Calculated properties

Q: What does r²SCAN on r²SCAN+rVV10 geometries give for a surface Hf atom (bonded to 5 O and 2 F, and to O of the adsorbate; 1.4 Å below the adsorbate-free surface's top heavy atom) beside adsorbed atomic O on fluorine-terminated m-HfO$_{2}$(001) with a bridging F density of 7.6 nm⁻² (surface coverage 0.95 nm⁻²) (remark: one of several forms of this termination; the surface is metastable, as it has a lower form)?
A: The Hf Bader charge (ground state) is 2.68 e and the Hf Bader charge (core-hole state, incl. hole charge) is 2.84 e.